Calculated properties

At the optB88-vdW//rev-vdW-DF2 level, Mo(acac)3(ads) → Mo(CH₃C(O)CC(CH₃)O)(acac)2(ads) + H(ads) on Al-precovered Mo(110) (14.3 Al/nm²) (1.75 nm² cell, acac: acetylacetonate) (remark: the same calculation in rev-vdW-DF2 missed its lab check on clean surfaces' barriers) shows an E_a,app (from the gas-phase reactant) of -1.16 eV. At the RPBE//rev-vdW-DF2 level, the reaction Ir(cod)(Cp)* → Ir(cyclo[CCH2CH2CHCHCH2CH2CH])(Cp)* + H* on Ir(211) precovered with 5.5 H per nm² (1.82 nm² cell, cod: 1,5-cyclooctadiene) (remark: the barrier may be far too high, as the path may not begin at the reactant's lowest pose) shows an E_a,app (from the gas-phase reactant) of 1.06 eV and a ΔΔE_TS (covered − clean, each vs. gas phase) of 1.20 eV. According to RPBE//rev-vdW-DF2, the reaction CH3CH2I* → C2H5* + I* on Ru(0001) precovered with 1.3 PhEt per nm² (1.59 nm² cell, PhEt: ethylbenzene) (remark: any barrier to entering the layer is left out) has an E_a,app (from the gas-phase reactant) of 0.36 eV. At the r2SCAN+rVV10//rev-vdW-DF2 level, the reaction RhCl(CO)2* → RhCl(CO)* + CO* on Rh(211) precovered with 10.3 B per nm² (1.07 nm² cell) (remark: the same calculation in rev-vdW-DF2 missed its lab check on clean surfaces' barriers; the slab's lower magnetic state isn't used) shows an E_a,app (from the gas-phase reactant) of -4.30 eV and a ΔΔE_TS (covered − clean, each vs. gas phase) of 0.58 eV.